Simulation summary

Calculations on the gas-phase dissociative ionization e⁻ + AsCl2(OiPr) → AsCl2 + OiPr⁺ (rearranged) + 2 e⁻ with ωB97M-V//ωB97X-D3(BJ) (remark: not checked against measurements) yield a minimum energy thermochemically required for the reaction at 0 K of 8.80 eV. With RPBE//r2SCAN+rVV10, we obtain for the reaction O-SbI2* + H2O → O-SbI(OH)* + HI (co-reactant's ligand exchange; following O-H* + SbI3 → O-SbI2* + HI; the grafted Sb is bonded to one O of the surface) on α-cristobalite SiO2(101) with 4.9 Q3 silanols (single Si-OH) per nm² (A = 1.63 nm² per surface cell) (remark: not checked against measurements) an adsorption energy before reaction (negative if bound) of -0.38 eV, an energy of the separated products relative to the separated reactants of 0.54 eV, a reaction energy from separated reactants to adsorbed products, before desorption of 0.53 eV and an energy of desorption of the gaseous product of 0.01 eV.